Calculated properties

At the r2SCAN with half a core hole level, an O atom (of a hydroxyl; neighbours In at 2.15 Å (which has 6 O), In at 2.19 Å (6 O), In at 2.48 Å (6 O); H at 0.964 Å; 0.96 Å from the defect) at interstitial H (charge +1; as a hydroxyl; nearest metals In at 2.6 Å, Zn at 2.7 Å, In at 2.8 Å, Ga at 3.0 Å and In at 3.1 Å) in amorphous InGaZnO4 of low density (5.53 g/cm³) (remark: such values missed their lab check; a learned potential made the glass) shows a shift of the onset of the O K-edge absorption (relative to the same atom without the defect) of 2.45 eV and a shift of the centroid of the O K-edge absorption (relative to the same atom without the defect) of 1.77 eV.

At the r2SCAN with a full core hole level, an O atom (of a hydroxyl; neighbours Ga at 1.86 Å (which has 4 O), Ga at 1.96 Å (5 O); H at 0.982 Å; 0.98 Å from the defect) at interstitial H (charge +1; as a hydroxyl; nearest metals Ga at 2.3 Å, Ga at 2.4 Å, Ga at 2.5 Å, Ga at 2.8 Å and Ga at 3.4 Å) in amorphous indium gallium oxide with an atomic In:Ga ratio of 1:5 (remark: such values missed their lab check; a learned potential made the glass; includes a lasting rearrangement of the glass) shows a shift of the onset of the O K-edge absorption (relative to the same atom without the defect) of 1.24 eV and a shift of the centroid of the O K-edge absorption (relative to the same atom without the defect) of 0.73 eV.

According to LAK with a full core hole on r2SCAN geometries, a hydroxyl's O at interstitial H (charge +1) in amorphous In-Ga-Zn-O (In:Ga:Zn = 2:3:1) (remark: such values missed their lab check; a learned potential made the glass; some sites aren't minima in HSE06; some sites include a lasting rearrangement of the glass) has a shift of the onset of the O K-edge absorption (relative to the same atom without the defect, mean over the 4 sites where it's bonded to 2 Ga) of 1.67 eV, a shift of the onset of the O K-edge absorption (relative to the same atom without the defect, mean over the 3 sites where it's bonded to 2 In and 1 Zn) of 2.10 eV, a shift of the onset of the O K-edge absorption (relative to the same atom without the defect, mean over the 6 sites where it's bonded to 3 In) of 2.32 eV, a shift of the onset of the O K-edge absorption (relative to the same atom without the defect, mean over the 9 sites where it's bonded to 1 In and 1 Ga) of 2.02 eV, a shift of the onset of the O K-edge absorption (relative to the same atom without the defect, mean over the 3 sites where it's bonded to 1 In and 2 Ga) of 2.21 eV and a shift of the onset of the O K-edge absorption (relative to the same atom without the defect, mean over the 4 sites where it's bonded to 1 In, 1 Ga and 1 Zn) of 1.97 eV.

At the r2SCAN with half a core hole level, an O atom (of a hydroxyl; neighbours In at 2.17 Å (which has 5 O), In at 2.19 Å (6 O); H at 0.991 Å; 0.99 Å from the defect) at interstitial H (charge +1; as a hydroxyl; nearest metals In at 2.4 Å, In at 2.7 Å, In at 2.8 Å, In at 2.9 Å and In at 3.3 Å) in amorphous indium zinc oxide with an atomic In:Zn ratio of 2:1 (remark: such values missed their lab check; a learned potential made the glass) shows a shift of the onset of the O K-edge absorption (relative to the same atom without the defect) of 1.70 eV and a shift of the centroid of the O K-edge absorption (relative to the same atom without the defect) of 1.48 eV.

At the r2SCAN with half a core hole level, an O atom (neighbours Ga at 1.79 Å (which has 4 O), Ga at 1.84 Å (4 O), Ga at 1.93 Å (5 O); 2.23 Å from the defect) at an O vacancy (charge +2; the missing O was bonded to 3 Ga; nearest metals Ga at 2.4 Å, Ga at 2.7 Å, Ga at 2.9 Å, Ga at 3.3 Å and Ga at 3.5 Å) in amorphous In-Ga-Zn-O (In:Ga:Zn = 1:4:1) (remark: such values missed their lab check; a learned potential made the glass) shows a shift of the onset of the O K-edge absorption (relative to the same atom without the defect) of 0.40 eV and a shift of the centroid of the O K-edge absorption (relative to the same atom without the defect) of 0.14 eV.